Calculated properties

- Ni2SiO4 (nickel orthosilicate) [Fd-3m, No. 227], Na_{Ni} defect, 1/16 substitution: r2SCAN energy of substitution -0.1 eV